Simulation summary

beta-Si₃N₄ by the Bethe-Salpeter equation for an X-ray absorption spectrum (on r²SCAN's bands) (remark: at one of N's 2 sites) => Bethe–Salpeter N 1s photoabsorption cross section at the lowest-energy peak 3.11 Mb
monoclinic CaSi₇N₁₀ (No. 7) by the Bethe-Salpeter equation for an X-ray absorption spectrum (on r²SCAN's bands) (remark: at one of N's 10 sites) => Bethe–Salpeter N 1s photoabsorption cross section at the lowest-energy peak 1.51 Mb
triclinic Ca₄TiN₄ (No. 2) by the Bethe-Salpeter equation for an X-ray absorption spectrum (on r²SCAN's bands) (remark: at one of N's 4 sites) => Bethe–Salpeter N 1s photoabsorption cross section at the lowest-energy peak 1.68 Mb
orthorhombic Si₂(CN₂)N₂ (No. 32) by the Bethe-Salpeter equation for an X-ray absorption spectrum (on r²SCAN's bands) (remark: at one of N's 4 sites) => Bethe–Salpeter N 1s photoabsorption cross section at the lowest-energy peak 3.82 Mb
Si2ON2 (Cmc21) by the Bethe-Salpeter equation for an X-ray absorption spectrum (on r²SCAN's bands) => Bethe–Salpeter N 1s photoabsorption cross section at the lowest-energy peak 3.86 Mb
orthorhombic Sr₂Si₅N₈ (No. 31) by the Bethe-Salpeter equation for an X-ray absorption spectrum (on r²SCAN's bands) (remark: at one of N's 6 sites) => Bethe–Salpeter N 1s photoabsorption cross section at the lowest-energy peak 1.61 Mb
MgGa2SnN4 (Pmn21) by the Bethe-Salpeter equation for an X-ray absorption spectrum (on r²SCAN's bands) (remark: at one of N's 3 sites) => Bethe–Salpeter N 1s photoabsorption cross section at the lowest-energy peak 1.50 Mb